With r²SCAN, we obtain for a neutral vacancy on the N sublattice (VN) (site 2 of 4) in C1 Hf3 N4 Zr2 (space group R3m, #160) (relative to the pure elements, supercell of 30 atoms) a formation energy of 3.49 eV.

Calculations on substitutional Zr on the Sn site (ZrSn) in stannite-type Cu₂ZnSnS₄ (1/4 substitution) with rev-vdW-DF2 (remark: doubtful: it includes the strain energy of another functional's geometry) yield an energy of substitution of -2.93 eV.

Calculations on In1 Sb1 Sn1 (space group R3m, #160) with PBEsol (remark: without LO-TO splitting) yield a maximum zone-center phonon frequency (no LO-TO splitting) of 131 1/cm.

With optB88-vdW, we obtain for the (100) surface of In6GaSn2 (space group C2/m) (12.4 Å film) (remark: doubtful) a DOS near EF (about ±0.2 eV) of 0.450 states/eV per atom.

With r²SCAN, we obtain for Mo substituting for Ti in TiMn2Pt (space group P4/mmm) (1 in 8) an energy of substitution of 1.66 eV.

Calculations on C2 Ti1 V2(112̄0) surface (space group R3̄m, #166) (8.8 Å thick film) with r²SCAN yield a WF of 3.49 eV.

With vdW-DF2, we obtain for substitutional Pd on the Ni site (PdNi) (8-fold site) in Ge4 Ni3 Ti1 Y2 (space group P4̄m2, #115) (1/12 substitution) a DOS near EF (about ±0.4 eV) of 0.529 states/eV per atom.

With r²SCAN, we obtain for substitutional B on the C site (BC) (5-fold site) in Al2 C5 Hf2 Ti2 (space group R3̄m, #166) (1/15 substitution) an energy of substitution of 1.82 eV.

With vdW-DF-cx, we obtain for substitutional Na on the In site (NaIn) in hexagonal InGaO₃ (1/6 substitution) a total spin moment per cell of 2 Bohr magnetons and a largest local magnetic moment (spin contribution) of 0.212 Bohr magnetons.

With HSE06, we obtain for a (100) film of In6 Y1 (approximately 10 Å thick, with Sn on the outermost In sites) a WF of 4.28 eV.

Calculations on the (10-10) surface of ScCuGe (space group P-62m) (5.6 Å film) with vdW-DF (remark: doubtful: it includes the strain energy of another functional's geometry) yield a surface energy γ of 1.64 J m-2.

Calculations on neutral O in an interstitial position (Oᵢ) in Ba8 Pt3 Rh1 (space group R3̄m, #166) (calculated in a cell of 24 atoms) with MS0 yield a DOS near EF (about ±0.4 eV) of 0.574 states/eV per atom.

Calculations on a sheet of Hf2VS3Se3 (space group Cm) (1 layer) with r2SCAN+D3(BJ) (remark: doubtful: it includes the strain energy of another functional's geometry) yield a heat of formation of -1.34 eV atom⁻¹.

With LDA, we obtain for Hg1 K2 Se1 Te1(010) surface (space group P2₁/m, #11) (9.1 Å thick film) an E_vac − E_CBM of 3.05 eV.

Calculations on Cu1 Pt1 W1 (space group P4/nmm, #129) with BEEF-vdW (remark: doubtful: it includes the strain energy of another functional's geometry) yield a heat of formation of -0.12 eV atom⁻¹.

With HSE06, we obtain for Sc substituting for Mg in MgFeBi2O6 (space group R3) (1 in 4) a total spin moment per cell of 17 Bohr magnetons and a largest local magnetic moment (spin contribution) of 4.193 Bohr magnetons.

With TM, we obtain for In1 K1 S1(001) surface (space group Cmcm, #63) (6.0 Å thick film) an E_vac − E_CBM of 2.27 eV.

Calculations on a neutral vacancy on the Ga sublattice (VGa) (site 2 of 3) in ordered Ga₀.₇₅Al₀.₂₅N (space group R3m, #160) (relative to the pure elements, supercell of 32 atoms) with LDA (remark: doubtful: it includes the strain energy of another functional's geometry) yield a formation energy of 8.17 eV.

With PBEsol, we obtain for substitutional Y on the La site (YLa) in Co2 La6 Rh1 (space group P3̄1m, #162) (1/18 substitution) an energy of substitution of 0.05 eV.

Calculations on Cr1 Mo4 W4(010) surface (space group Fmmm, #69) (18.7 Å thick film) with r²SCAN yield a WF of 4.34 eV.

Calculations on Ni4CuAl5 (space group P4/mmm) with r²SCAN yield a volume of 11.9 Å³ per atom.

With AM05, we obtain for ε-Fe₅Al₈ a DOS near EF (about ±0.4 eV) of 0.553 states/eV per atom, a near-EF spin polarization of -51.42 % and a largest local magnetic moment (spin contribution) of 1.794 Bohr magnetons.

Calculations on Fe1 O3 Sr2 (space group Immm, #71) with MVS yield a magnetization M of 0.67 μB/atom.

With mBEEF, we obtain for B5 N4 P1(100) surface (space group I4̄, #82) (6.0 Å thick film) a theoretical minimum direct band gap of 1.831 eV.